Calculated properties

Task: estimate the r2SCAN result for B20 PdAl.
Answer: plasma frequency 4.18 eV, rms Fermi velocity 6.18 ×10⁵ m/s and resistivity times mean free path 18.5 ×10⁻¹⁶ Ω m²